PBEsol+DMFT predicts that Cu₂Pd₅Sb in I4/mmm has a largest lasting moment of a d shell in the paramagnet of 0.021 μB, a largest instantaneous moment of a d shell of 0.664 μB and a mass enhancement of the quasiparticles of 1.028.
r2SCAN+D3(BJ)+SOC gives the (110) surface of AgYMg₂ in F4̄3m (7.4 Å film) (remark: doubtful: it includes the strain energy of another functional's geometry) a surface energy of 1.15 J/m².
r2SCAN meta-GGA predicts that RbGeVCl6 in P312 has a largest spin moment on one atom of 2.082 μB.
PET-MAD-S 1.6 (machine-learned potential) gives neutral Hᵢ in Ti₆BP₂ in P6̄2m (27-atom cell, from the pure elements) a formation energy of -0.20 eV.
DFT (PBEsol) gives P_O (4-fold site) in Bi₂AgPtO₆ in R3 (1 in 18) a lattice constant a of 5.766 Å, a lattice constant c of 15.48 Å, a mean distance from the doped site to its 4 nearest neighbours of 2.542 Å and a change in volume per atom of 1.866 %.
HISS predicts that Pd_Co in AlCoLa in Pbcm (1 in 8) (remark: doubtful: it relaxed to a cell whose proportions differ from the given one's by over 8%) has a density of states within about 0.4 eV of the Fermi level of 0.338 states/eV per atom.
mBEEF predicts that La₂Sr in P3̄m1 (remark: doubtful: it includes the strain energy of another functional's geometry) has a formation energy of 0.10 eV per atom.
DFT (PBEsol) gives the (110) surface of Co5Pd in P4/mmm (3.6 Å film) a work function of 4.83 eV.
DFT (PBEsol) gives the (110) surface of MnGe₄Se₅ in I4 (12.3 Å film) a magnetic moment of 0.50 μB per atom.
HSE06 hybrid DFT gives the (100) surface of Ba2Au2Sn in Immm (4.8 Å film) a calculated smallest direct gap of 0.483 eV.
HSE06 hybrid DFT gives the (112̄0) surface of ordered Cd₀.₅Hg₀.₅Te in P3m1 (11.5 Å film) an electron affinity of 3.98 eV.
HSE12s predicts that the (112̄0) surface of Al₃Pt₄Sc in R3̄m (10.7 Å film) has a density of states within about 0.2 eV of the Fermi level of 0.300 states/eV per atom.
HSE06 hybrid DFT gives Pb_Y (site 2 of 2) in YGd₃O₆ in R3̄ (1 in 4) (remark: doubtful: it includes the strain energy of another functional's geometry) a substitution energy of 8.03 eV.
PBEsol+D3 predicts that a film with its surfaces parallel to the (110) planes of AuBa₂P (about 8 Å thick (on the ordered crystal's own axes), with Sb for the outermost P) has an electron affinity of 3.00 eV.
HSE06 hybrid DFT predicts that the (100) surface of PdNb₂Si₂ in P4/mbm (9.6 Å film) has a work function of 3.81 eV.
r2SCAN meta-GGA predicts that Ag2B2SSe3 in P1 has an onset of strong absorption (10 per μm) of 2.917 eV, a reflectance at 589 nm of 26.78 %, a refractive index at 589 nm of 3.145, an extinction coefficient at 589 nm of 0.001, a refractive index at 193 nm of 2.114 and an extinction coefficient at 193 nm of 1.815.
PBEsol+DMFT gives Nb₂Si₂BiSb in P4mm a largest lasting moment of a d shell in the paramagnet of 0.062 μB, a largest instantaneous moment of a d shell of 1.726 μB and a mass enhancement of the quasiparticles of 1.069.
rVV10 gives neutral Va_Co (9-fold site) in Co₂NbTe₃ in P2₁/m (24-atom cell) a density of states within about 0.4 eV of the Fermi level of 0.790 states/eV per atom, a spin polarisation near the Fermi level of -25.62 %, a net spin moment of the cell of 6.905 μB and a largest spin moment on one atom of 1.250 μB.
vdW-DF-cx gives TlWOBr₄ in C2/m a density of states within about 0.4 eV of the Fermi level of 0.580 states/eV per atom.
DFT (PBEsol) predicts that the (010) surface of CuScBaSe₃ in P2₁/m (6.0 Å film) has an electron affinity of 3.56 eV.
mBEEF predicts that Sc_Al (6-fold site) in delta-Ni₂Al₃ in P3̄m1 (1 in 18) has a density of states within about 0.4 eV of the Fermi level of 0.294 states/eV per atom.
r2SCAN+SOC predicts that Cd_Zr in ZrCo₂Si₂ in I4/mmm (1 in 5) has a density of states within about 0.4 eV of the Fermi level of 0.480 states/eV per atom.
HSE06 hybrid DFT predicts that the (100) surface of PtCaBa in P4/nmm (4.7 Å film) has a calculated band gap of 0.00 eV.
PET-OMAD-S (machine-learned potential) predicts that Zn₂Sn₄CdBeTe₈ in P1̄ has a formation energy of -0.20 eV per atom.